monoclinic HfTa₃C₄ [No. 12]
functional: PET-OMat-S (machine-learned potential)
bulk modulus B0: 291 GPa